Computed values

According to vdW-DF-C09, a sheet of Hf3TiS2Se6 [C2] (1 layer) (remark: doubtful: it includes the strain energy of another functional's geometry) has a formation enthalpy of -1.33 eV per atom. According to r²SCAN, a Te dopant on an In site in zinc blende indium arsenide [F4̄3m, #216] (1/16 substitution) has a lattice constant a of 6.157 Å, an average bond length at the dopant site (4 nearest neighbors) of 2.819 Å and a relative change in volume per atom of 2.496 %. According to HISS, an AlGaNP(110) slab [Pmc2₁, #26] (slab thickness = 12.1 Å) has a calculated lowest direct bandgap of 2.490 eV. According to HISS, the (001) surface plane of strontium tellurate (SrTeO₄) [Pbcn, #60] (slab thickness = 7.6 Å) has a calculated energy band gap of 4.97 eV. According to PBEsol, TaCs₃O₄ [I4̄2m, #121] has a ΘD (elastic) of 134.3 K. According to HSE06, a Ce dopant on a La site in Ni₂La₂GeAs [P6̄m2, #187] (1/8 substitution) has a density of states within about 0.4 eV of the Fermi energy of 0.414 states/eV per atom. At the r²SCAN level, A15 Ta3Au [Pm-3n] (remark: doubtful: the average over energy may be far from the value at the Fermi level itself, and can even change the other way) shows a density of states within about 0.4 eV of the Fermi energy of 1.070 states/eV per atom. According to r²SCAN, a neutral native O interstitial in WMn₃O₆ [R3̄, #148] (cell size N_atoms = 40) (remark: not the ground state) has a cell spin magnetic moment of 58 μ_B and a max. atomic spin moment ms of 4.327 μ_B. At the HSEsol level, discandium carbide (Sc₂C) [P3̄m1, #164] shows a density of states within about 0.4 eV of the Fermi energy of 0.560 states/eV per atom. According to HSE06, a neutral S vacancy (site 1 of 2) in Cd₃S₂Te [P3m1, #156] (cell size N_atoms = 24) has a calculated largest eigenvalue gap in the neighborhood of the Fermi level of 0.919 eV and a calculated HOMO-LUMO gap of 0.919 eV. At the r2SCAN+rVV10 level, In substituting for Sn (5-fold site) in ZrSnS3Se [P1] (1 in 4) shows a lattice constant a of 3.678 Å, a lattice constant b of 6.510 Å, a c-axis length of 12.45 Å, an average bond length at the dopant site (5 nearest neighbors) of 2.661 Å and a relative change in volume per atom of -0.668 %. At the rSCAN level, a SnPbSSe(101̄0) slab [R3̄m, #166] (slab thickness = 3.6 Å) shows an ionization potential (IP) of 4.81 eV. According to LDA, SrMg2Y [P4/mmm] has a density of states within about 0.2 eV of the Fermi energy of 1.115 states/eV per atom and a mean carrier speed at the Fermi energy of 2.578 10⁵ m/s. According to r2SCAN+rVV10, a ScYCSe(112̄0) slab [R3m, #160] (slab thickness = 3.6 Å) has an ionization potential (IP) of 3.84 eV. According to HSE06, an InCsBr₃(010) slab [P1̄, #2] (slab thickness = 15.0 Å) has a surface energy σ of 0.09 J/m^2. At the r²SCAN level, Mo₂Sm₂C₃ [C2/m, #12] shows a density of states within about 0.2 eV of the Fermi energy of 0.883 states/eV per atom, a spin polarisation of the electronic states near the Fermi level of 56.63 % and a max. atomic spin moment ms of 5.188 μ_B. At the HISS level, the (110) surface of LiGaSi [F-43m] (10.3 Å film) shows a calculated energy band gap of 0.00 eV. According to vdW-DF2, a Zn₂Ni₆Ge(101̄0) slab [P6̄2m, #189] (slab thickness = 5.9 Å) (remark: doubtful: it includes the strain energy of another functional's geometry) has a surface energy σ of 1.16 J/m^2. According to rev-vdW-DF2, a neutral Pd vacancy (site 3 of 3) in Ga₃Pd₄La₂Si [C222, #21] (cell size N_atoms = 30) has a density of states within about 0.4 eV of the Fermi energy of 0.617 states/eV per atom. According to r²SCAN, a Nb₅Ta₄Ti(110) slab [P4/mmm, #123] (slab thickness = 9.3 Å) has a density of states within about 0.2 eV of the Fermi energy of 1.408 states/eV per atom. At the PBEsol level, an As dopant on a S site (next to 1 Ti and 2 Zr) in a sheet of ordered Zr₀.₇₅Ti₀.₂₅S₂ (1/24 substitution) shows an electron work function of 6.16 eV. At the r²SCAN level, an AlTaB(001) slab [Cmcm, #63] (slab thickness = 6.2 Å) shows an average distance from each atom to its closest neighbor of 2.199 Å, a distance between the top and bottom atomic planes of the slab of 4.685 Å and a shortest interatomic contact of 1.751 Å. According to r²SCAN, a Mn dopant on a vanadium site (site 2 of 7) in CoV₁₅ [Cmmm, #65] (3.33% Mn substitution) has a lattice constant a of 5.904 Å, a lattice constant b of 8.447 Å, a c-axis length of 8.255 Å, an average bond length at the dopant site (8 nearest neighbors) of 2.521 Å and a relative change in volume per atom of -0.811 %. At the PBEsol level, an AlFeMnV(110) slab [F4̄3m, #216] (slab thickness = 4.0 Å) (remark: doubtful) shows a net magnetization of 0.56 μB/atom.